DFT results

At the r2SCAN meta-GGA level, Li interstitial at the B-core 30° Shockley partial dislocation in cubic boron arsenide (BAs) (F-43m) (Burgers vector 1/6⟨112⟩, line along ⟨110⟩, glide plane (111), core structure: glide set, with its core atoms paired along the line, one defect per 13.5 Å of line) shows a dNN(Li) at the dislocation core, q = +1 of 2.44 angstrom, a net atomic charge of Li at the dislocation core from Löwdin population analysis, charge state +1 of 0.78 e, a core-centre distance of the minimum-energy site, charge +1 of 0.6 angstrom and an excess Voronoi cell volume in the defect-free core at its preferred segregation site (charge state +1) of 1.8 %.